Compound	Symmetry	Case	Functional	Remark	Principal ⁵⁵Mn hyperfine value (smallest in size) [MHz]	Principal ⁵⁵Mn hyperfine value (middle in size) [MHz]	Principal ⁵⁵Mn hyperfine value (largest in size) [MHz]	Core-polarization part of the isotropic ⁵⁵Mn hyperfine coupling [MHz]
wurtzite GaN	P63mc	Mn on Ga's site next to P on N's site, charge +2, spin 1, about C3v symmetry, nucleus: Mn with 3 N at 1.80 Å and 1 P at 2.16 Å, part of the defect and with the most spin	HSE06	transition-metal guests' couplings missed their lab check; the orbital term is left out, and may be large	30.6	-93.7	-93.7	-290